Computed values

A nanosheet of BiSbSe<sub>2</sub>Te in R3m (1-layer) was studied in LDA, where its electron affinity equals 5.01 eV.